a-InGaZnO4 (cooling rate 3 K/ps), Zn atom (bonded to 4 O; 3.88 Å from the defect) at interstitial H (charge +1; as a hydroxyl; nearest metals Ga at 2.3 Å, Zn at 2.4 Å, Zn at 2.5 Å, Ga at 2.6 Å and Zn at 3.2 Å); LAK on r2SCAN geometries (remark: such values missed their lab check; a learned potential made the glass); ⁶⁷Zn quadrupole coupling constant (C_Q) 12.0 MHz